Calculated properties

[Ru(C₄H₄O₅)(H₂O)₄]⁺(aq) (octahedral, doublet, ligand bound by 1 alcohol O and 1 carboxyl O, protonated at carboxyl O; ligand, in any protonation state: L-malate) was studied in ωB97M-V/SMD//B3LYP-D4 with no outer waters, where its Wiberg bond order from Ru to the ligand's alcohol O equals 0.78, its Wiberg bond order from Ru to the ligand's carboxyl O equals 0.43, its lowest Wiberg bond order from Ru to water equals 0.27 and its highest Wiberg bond order from Ru to water equals 0.37.